Computed values

Compound & Symmetry & Case & Theory & Result \\
\hline
GaAlPSb & I$\bar{4}$m2, no. 119 & - & PET-OMAD-S (machine-learned potential) & polycrystalline shear modulus in the Voigt-Reuss-Hill approximation 33.36 GPa; polycrystalline Young's modulus (Hill) 85.08 GPa; highest Γ-point phonon frequency of the simulation cell 379.8 cm^-1; energy relative to the ordered Pmm2 structure -0.974 meV per atom; Hill-averaged Poisson ratio 0.275; empirically estimated Vickers hardness 5.038 GPa \\
Nb$_4$CN$_3$ & Pmn2$_1$, no. 31 & - & PET-MAD-S 1.6 (machine-learned potential) & polycrystalline shear modulus in the Voigt-Reuss-Hill approximation 185.6 GPa; polycrystalline Young's modulus (Hill) 452.0 GPa; highest Γ-point phonon frequency of the simulation cell 704.0 cm^-1; energy relative to the ordered Pmm2 structure 6.027 meV per atom; Hill-averaged Poisson ratio 0.218; longitudinal acoustic velocity (polycrystalline average) 7.952 km/s \\
potassium mercury arsenide (K$_2$HgAs) & P6$_3$/mmc, no. 194 & - & PET-MAD-S 1.6 (machine-learned potential) & polycrystalline shear modulus in the Voigt-Reuss-Hill approximation 5.45 GPa; polycrystalline Young's modulus (Hill) 14.98 GPa; C$_{11}$ 31.45 GPa; C$_{12}$ 29.27 GPa; C$_{13}$ 6.63 GPa; C$_{33}$ 33.65 GPa \\
Ag$_9$InBi$_2$ intermetallic & P$\bar{6}$m2, no. 187 & - & PET-OMAD-S (machine-learned potential) & polycrystalline shear modulus in the Voigt-Reuss-Hill approximation 17.04 GPa; polycrystalline Young's modulus (Hill) 47.88 GPa; C$_{11}$ 109.9 GPa; C$_{12}$ 74.07 GPa; C$_{13}$ 64.85 GPa; C$_{33}$ 130.6 GPa \\
indium aluminum phosphide (InAlP$_2$) & P$\bar{4}$m2, no. 115 & - & DFT-PBEsol & polycrystalline shear modulus in the Voigt-Reuss-Hill approximation 37.99 GPa; polycrystalline Young's modulus (Hill) 97.78 GPa; C$_{11}$ 136.4 GPa; C$_{12}$ 35.37 GPa; C$_{13}$ 59.49 GPa \\
Sc3TiN4 & Pm-3m & on the lattice of YSc3N4 & SevenNet-0 (machine-learned potential) & polycrystalline shear modulus in the Voigt-Reuss-Hill approximation 80.56 GPa; polycrystalline Young's modulus (Hill) 201.5 GPa; C$_{11}$ 211.8 GPa; C$_{12}$ 96.19 GPa; C$_{44}$ 100.6 GPa \\
B$_2$NP & P$\bar{4}$m2, no. 115 & - & DFT-PBEsol & polycrystalline shear modulus in the Voigt-Reuss-Hill approximation 214.5 GPa; polycrystalline Young's modulus (Hill) 492.0 GPa; C$_{11}$ 516.3 GPa; C$_{12}$ 39.99 GPa; C$_{13}$ 118.7 GPa \\
beryllium tantalum vanadium carbide (Be$_2$TaVC$_2$) & P$\bar{6}$m2, no. 187 & - & MACE-MPA-0 (machine-learned potential) & polycrystalline shear modulus in the Voigt-Reuss-Hill approximation 215.4 GPa; polycrystalline Young's modulus (Hill) 521.6 GPa; C$_{11}$ 660.6 GPa; C$_{12}$ 223.5 GPa; C$_{13}$ 153.0 GPa; C$_{33}$ 415.1 GPa \\
niobium titanium silicide (NbTi$_3$Si$_4$) & Pmmm, no. 47 & - & PET-OMat-S (machine-learned potential) & polycrystalline shear modulus in the Voigt-Reuss-Hill approximation 54.84 GPa; polycrystalline Young's modulus (Hill) 145.3 GPa; Hill-averaged Poisson ratio 0.325; longitudinal acoustic velocity (polycrystalline average) 6.636 km/s; polycrystalline transverse sound velocity 3.378 km/s; θ$_D$ from elastic constants 456.3 K \\
AlBP2 & R3m & - & DFT-PBEsol & polycrystalline shear modulus in the Voigt-Reuss-Hill approximation 71.70 GPa; polycrystalline Young's modulus (Hill) 176.1 GPa; C$_{11}$ 197.1 GPa; C$_{12}$ 48.09 GPa; C$_{13}$ 52.98 GPa \\
copper indium gallium oxide (Cu$_2$InGaO$_4$) & P$\bar{6}$m2, no. 187 & - & SevenNet-l3i5+D3(BJ) (machine-learned potential) & polycrystalline shear modulus in the Voigt-Reuss-Hill approximation 43.74 GPa; polycrystalline Young's modulus (Hill) 119.5 GPa; C$_{11}$ 187.0 GPa; C$_{12}$ 93.86 GPa; C$_{13}$ 114.4 GPa; C$_{33}$ 418.5 GPa \\
cadmium mercury selenide (CdHgSe$_2$) & P$\bar{4}$m2, no. 115 & - & r2SCAN+D3(BJ) & polycrystalline shear modulus in the Voigt-Reuss-Hill approximation 13.99 GPa; polycrystalline Young's modulus (Hill) 38.60 GPa; C$_{11}$ 77.55 GPa; C$_{12}$ 34.77 GPa; C$_{13}$ 48.14 GPa \\